Calculated properties

- Ca3Pt7Zn2 (C2/m), Cd substituting for Zn, 1 in 6: r²SCAN+D3(BJ)-ATM mean density of states in a window of roughly ±0.4 eV centred on EF 0.475 states/eV per atom